Formula	Space group	Functional	Remark	Energy of formation [eV per atom]
HfPd4Al3	No. 166	DFT-LDA	doubtful: it includes the strain energy of another functional's geometry	-0.8
SrAg2GeO4	No. 23	DFT-LDA	doubtful: it includes the strain energy of another functional's geometry	-1.6
Sn2MgO3	No. 11	vdW-DF-C09	doubtful: it includes the strain energy of another functional's geometry	-1.7
Cr2TaNb2N5	P1	PET-OMat-S (machine-learned potential)	-	-0.8
TiNbPt14	No. 2	r2SCAN+rVV10	doubtful: it includes the strain energy of another functional's geometry	-0.4
Al4Ti3O12	R-3	r²SCAN	-	-3.3
Ta3Si5Ge	No. 5	r2SCAN+SOC	-	-0.4
FePt6Au	No. 123	SCAN	doubtful: it includes the strain energy of another functional's geometry	-0.2